Calculated properties

Au4Ag (110) (space group C2/m, #12), 10.3 Å thick layer by r2SCAN+SOC => density of states within about 0.2 eV of the Fermi energy 0.266 states/eV per atom
Ca5Au2Sn (space group Fmmm), Zn substituting for Au, 1 in 8 by r2SCAN meta-GGA => density of states within about 0.4 eV of the Fermi energy 0.592 states/eV per atom
Hg2Zn8S2Te7Se (space group C2, #5) by r2SCAN meta-GGA => average distance between Se and its 4 nearest neighbours 2.585 angstrom, average distance between Te and its 4 nearest neighbours 2.666 angstrom
Cu2P (111) (space group Fm-3m, #225), 15.6 Å thick layer by r2SCAN meta-GGA => density of states within about 0.2 eV of the Fermi energy 0.431 states/eV per atom